With PBEsol on HSE06 geometries, we obtain for a germanium-for-silicon substitution paired with a boron-for-silicon substitution (Ge_Si–B_Si) in α-quartz silicon(IV) oxide (P3_221) (charge +1, spin 1, about C1 symmetry, nucleus: Ge with 4 O at 1.71 to 1.79 Å, part of the defect, 3.55 Å from the atom with the most spin) (remark: HSE06, which gave the structure, may spread the hole too far; the isotropic part lacks core polarization) an isotropic ⁷³Ge hyperfine constant of 1.92 MHz and an anisotropic ⁷³Ge hyperfine coupling constant b (A∥ = a + 2b) of -0.17 MHz.
With DFT (PBEsol), we obtain for the band of the bend of SiH bonded to two Cl and Si (the higher in wavenumber of 2 such; one mode per cell) at the reacting site after the step SiH2Cl2(g) → SiHCl2* + H* (at the two atoms of one dimer (bare Si and bare Si)) on clean Si(001)-2×1 (2.4 nm² cell) (remark: not checked against measurements; the product may have lower forms) an infrared intensity I⊥ (per cell, field perpendicular to the surface plane) of 0.0 km/mol.
With r2SCAN ΔSCF, we obtain for an O atom (neighbours In at 2.10 Å (which has 5 O), In at 2.16 Å (5 O), In at 2.22 Å (6 O); 3.62 Å from the defect) at an O vacancy holding one H (charge -1; as H on metal; the missing O was bonded to 3 In and 1 Ga; nearest metals In at 2.0 Å, Ga at 2.1 Å, In at 2.5 Å, In at 3.3 Å and In at 3.6 Å) in amorphous In-Ga oxide (In:Ga = 3:1) (remark: not checked against measurements; a learned potential made the glass; it may ionize in a larger cell; metals trap two of the electrons, and in HSE06 such forms are almost never as stable as charge +1; includes a lasting rearrangement of the glass; without the cell's charged background, about 0.2 eV higher per unit of positive charge) an oxygen 1s core-level binding energy minus its mean value in the film without defects of -0.33 eV.
Calculations on NH3 adlayer on the Rh(111) surface (lateral cell area: 1.01 nm²) with rev-vdW-DF2 (remark: at best metastable in rev-vdW-DF2) yield a work function Φ at 7.9 nm⁻² of 2.38 eV and an average net Bader charge on each adsorbate at 7.9 nm^-2 of 0.00 e.
With r2SCAN+rVV10, we obtain for Ta substituting for Hf at the 180° domain wall on (010) in ferroelectric orthorhombic (Pca2_1) Hf0.5Zr0.5O2 (tetragonal pattern continued through the wall, zero offset of the polar layers, cation order of alternating c planes, one defect (q = +1) per 53 Å² of wall, located at (0, 0, 0) in the cell of the nonpolar parent) a distance from Ta to its nearest bonded neighbour at the lowest-energy domain-wall site of 1.92 angstrom, a Bader charge of Ta at its most stable site at the domain wall of 3.05 e, a shortest bond length of Ta in the energetically favored domain of 1.92 angstrom and a q_Bader(Ta) in the preferred domain of 3.04 e.
With rev-vdW-DF2, we obtain for inward diffusion of O at the Si-terminated tetragonal WSi2(112) surface (the most weakly bound atom of an adsorbed layer of 9.7 O atoms/nm² (8 per cell), with the others left on the surface, from its most stable site on the surface to that up to 2.15 Å deep) (remark: not checked against measurements; the layer reconstructs the surface, and other reconstructions may be lower) an overall ΔE‡ (no ZPE correction) of 1.72 eV, a zero-point energy (ZPE) contribution to the activation barrier of -0.04 eV and a pre-exponential factor at 300 °C of 7.6e+12 s⁻¹.
Calculations on the reactant complex of the gas-phase ligand exchange TiCpCl3 + BH3 → TiHCpCl2 + BH2Cl (singlet spin state) with ωB97M-V//ωB97X-D3(BJ) (remark: not checked against measurements) yield a H(298 K) − ΣH(free reactants, 298 K) of -26.2 kJ mol⁻¹.
Calculations on an isolated pair of neutral Ca and Tc atoms (lowest electronic state found, head-on collision, by centre-of-mass energy) with scalar-relativistic r2SCAN (remark: not checked against measurements; r2SCAN's free Tc atom has a configuration that isn't the lowest in CCSD(T)) yield a r_min at 1 eV of 1.819 angstrom, a r_min at 3 eV of 1.687 angstrom, a r_min at 10 eV of 1.492 angstrom, a r_min at 30 eV of 1.284 angstrom, a r_min at 100 eV of 1.026 angstrom and a r_min at 300 eV of 0.804 angstrom.
With rev-vdW-DF2, we obtain for *HCOOH → *CHOH + *O on Mo(110) predosed with fluorine to 10.7 atoms nm⁻² (lateral cell area: 1.12 nm²) (remark: not checked against measurements; the layer rearranges into a higher form than its reference, and a lower one may exist; the layer has a lower arrangement that the search missed) a surface reaction energy ΔE, each adsorbate in its own cell of -1.08 eV.
With PBEsol on r2SCAN+rVV10 geometries, we obtain for Al-substituted rutile TiO2 (16-f.u. supercell, 2 Al_Ti, 1 oxygen vacancy) (lowest arrangement found, (100) film at -1% biaxial strain, space group Cm, the ideal rutile cell's axes) (remark: not checked against measurements; the rutile cell can't hold a distortion that may lower it) a ⟨Z*aa⟩ of O of -2.76 e, an average O Born charge Z* parallel to b of -2.68 e and a mean cc component of the Born effective charge tensor of O of -3.44 e.
Calculations on the aqueous oxidation of the Si-Si bond of SiH2(OH)-SiH2BH3⁻ (a cluster model of boron-doped silicon) by HO2⁻ (3 further explicit waters, etchant at 1 mol/L, multistep oxidation) with ωB97M-V/SMD//B3LYP-D4 (remark: this method missed its lab check; continuum solvation is poor at so high a charge) yield a Gibbs free energy of the reactant complex relative to the separated reactants at 25 °C of 6.5 kJ mol⁻¹, a ΔG‡(TS1) vs. separated reactants (Si–O formation, 25 °C) of 33.3 kJ mol⁻¹, a Gibbs energy of the addition intermediate at 25 °C measured from the isolated reactants of 18.7 kJ mol⁻¹, a ΔG(25 °C) for separated reactants → TS2 (Si–Si and O–O cleavage with Si–O formation and H transfer) of 53.9 kJ mol⁻¹ and a G(product complex) − G(separated reactants) at 25 °C of -527.5 kJ mol⁻¹.
Calculations on dissociative ionization of gaseous CClBrI2 into CBrI2 + Cl⁺ + 2 e⁻ by electron impact with ωB97M-V//ωB97X-D3(BJ) yield a thermochemical threshold at 0 K of 15.87 eV.